First-principles data

## gas-phase protolysis Si(CH3)3(N(CH3)2) + CH3OH → Si(CH3)3(OCH3) + HN(CH3)2
PW6B95-D3(BJ)//ωB97X-D3(BJ) results
enthalpy of reaction at 298 K: -51.1 kJ mol⁻¹

## gas-phase reaction of Ru(CO)4 with HI giving the oxidative-addition product RuHI(CO)4
ωB97M-V//ωB97X-D3(BJ) results
remark: this method missed its lab check on transition metals' reaction enthalpies
enthalpy of reaction at 298 K: -191.3 kJ mol⁻¹
ΔGr at 1 bar and 100 °C: -133.7 kJ mol⁻¹
ΔGr at 1 bar and 200 °C: -117.9 kJ mol⁻¹
ΔGr at 1 bar and 300 °C: -102.2 kJ mol⁻¹
ΔGr at 1 bar and 400 °C: -86.5 kJ mol⁻¹

## gas-phase reaction Al(C2H5)2Cp → Al(C2H5)(CH2)Cp + CH3
PBE0-D3(BJ) results
remark: not checked against measurements
reaction enthalpy at 298 K: 339.7 kJ mol⁻¹
reaction entropy at 298 K and 1 bar: 170 J/(mol K)

## protonolysis reaction RhCl(CO)2(g) + N2H4(g) → Rh(NH2NH)(CO)2(g) + HCl(g)
PBE0-D3(BJ)//ωB97X-D3(BJ) results
remark: the same calculation in ωB97M-V missed its lab check on transition metals' reaction enthalpies
enthalpy of reaction at 298 K: -7.9 kJ mol⁻¹

## gas-phase reaction CH3CH(CH3)NHCCH → CH3CHNHCCH + CH3
optB88-vdW//PBE0-D3(BJ) results
remark: not checked against measurements
reaction enthalpy at 298 K: 326.3 kJ mol⁻¹

## gas-phase reaction AlEt3 + HF → AlEt2F + C2H6
CCSD(T)//PBE0-D3(BJ) results
reaction enthalpy at 298 K: -205.1 kJ mol⁻¹

## gas-phase reaction MoEt6 + H2O → MoEt5(OH) + C2H6
CCSD(T)//PBE0-D3(BJ) results
remark: not checked against measurements
reaction enthalpy at 298 K: -128.8 kJ mol⁻¹

## silylation channel of the gas-phase ZrF4 + SiH4 reaction leading to Zr(SiH3)F3 + HF
PBE0-D3(BJ)//ωB97X-D3(BJ) results
remark: not checked against measurements
enthalpy of reaction at 298 K: 211.2 kJ mol⁻¹